compound & system & method & remark & result \\
\hline
amorphous Ga-Zn-O with Ga:Zn = 1:5 & O atom (bonded to 4 Zn at 1.92 to 2.07 Å), sample 6, generated by quenching, no defect introduced & r²SCAN & such values missed their lab check; a learned potential made the glass & C_Q (e²qQ/h) of ¹⁷O 2.81 MHz; η (EFG) 0.48 \\
amorphous In-Ga-Zn oxide (In:Ga:Zn = 2:3:1) & O atom (bonded to 3 Ga; 3.10 Å from the defect) at an O vacancy holding two H (charge +2; as one H on metal and a hydroxyl; the missing O was bonded to 1 In and 2 Ga; nearest metals Ga at 1.8 Å, In at 2.2 Å, Ga at 2.5 Å, Ga at 3.4 Å and Ga at 3.8 Å) & r²SCAN & such values missed their lab check; a learned potential made the glass & C_Q (e²qQ/h) of ¹⁷O 5.44 MHz; η (EFG) 0.52 \\
amorphous In-Ga-Zn-O (In:Ga:Zn = 1:1:4) & O atom (bonded to 2 In and 2 Zn; 3.40 Å from the defect) at an O vacancy holding two H (charge +2; as one H on metal and a hydroxyl; the missing O was bonded to 1 In, 1 Ga and 2 Zn; nearest metals Ga at 1.9 Å, Zn at 2.0 Å, In at 2.6 Å, Ga at 3.3 Å and Zn at 3.5 Å) & HSE06 on r2SCAN geometries & such values missed their lab check; a learned potential made the glass; the structure isn't a minimum in HSE06 & C_Q (e²qQ/h) of ¹⁷O 3.11 MHz \\
amorphous In-Ga-Zn-O (In:Ga:Zn = 1:2:1) & O atom (bonded to 1 In and 2 Ga at 1.85 to 2.06 Å), sample 6, generated by quenching, no defect introduced & r²SCAN & such values missed their lab check; a learned potential made the glass & C_Q (e²qQ/h) of ¹⁷O 5.85 MHz; η (EFG) 0.47 \\
amorphous In-Ga-Zn oxide (In:Ga:Zn = 10:1:1) & O atom (bonded to 4 In; 3.57 Å from the defect) at an O vacancy (charge +2; the missing O was bonded to 4 In; nearest metals In at 2.2 Å, In at 2.4 Å, In at 2.7 Å, In at 2.8 Å and In at 3.5 Å) & r²SCAN & such values missed their lab check; a learned potential made the glass & C_Q (e²qQ/h) of ¹⁷O -1.10 MHz; η (EFG) 0.72 \\
amorphous In-Ga-Zn-O (In:Ga:Zn = 1:3:2) & O atom (bonded to 2 Ga and 1 Zn; 2.87 Å from the defect) at an O vacancy holding one H (charge +1; as H on metal; the missing O was bonded to 2 Ga and 1 Zn; nearest metals Ga at 1.8 Å, Ga at 1.9 Å, Zn at 2.2 Å, Ga at 2.9 Å and Zn at 3.4 Å) & LAK on r2SCAN geometries & such values missed their lab check; a learned potential made the glass & C_Q (e²qQ/h) of ¹⁷O 5.31 MHz \\
amorphous In-Ga-Zn-O (In:Ga:Zn = 3:1:1) & O atom (neighbours Ga at 1.86 Å (which has 4 O), Ga at 2.09 Å (4 O), In at 2.17 Å (6 O), In at 2.33 Å (6 O); 2.36 Å from the defect) at an O vacancy (charge 0; the missing O was bonded to 1 In and 2 Ga; nearest metals In at 1.5 Å, Ga at 1.6 Å, Ga at 2.4 Å, Zn at 2.7 Å and In at 3.4 Å) & LAK on r2SCAN geometries & such values missed their lab check; a learned potential made the glass & C_Q (e²qQ/h) of ¹⁷O -2.09 MHz; η (EFG) 0.50 \\
amorphous Ga-Zn oxide (Ga:Zn = 1:1) & O atom (bonded to 2 Ga and 1 Zn; 3.77 Å from the defect) at an O vacancy (charge 0; the missing O was bonded to 1 Ga and 2 Zn; nearest metals Ga at 1.5 Å, Zn at 1.8 Å, Zn at 2.1 Å, Ga at 2.8 Å and Ga at 3.3 Å) & HSE06 on r2SCAN geometries & such values missed their lab check; a learned potential made the glass & C_Q (e²qQ/h) of ¹⁷O 4.75 MHz \\